Simulation summary

Zn2GeSiN4 (P21), holes by HSE06 + spin-orbit coupling => Seebeck coefficient at 600 K (doping 1e+18 per cm³) 802 μV/K, Seebeck coefficient at 600 K (doping 1e+19 per cm³) 603 μV/K, Seebeck coefficient at 600 K (doping 1e+20 per cm³) 406 μV/K, Seebeck coefficient at 600 K (doping 1e+21 per cm³) 219 μV/K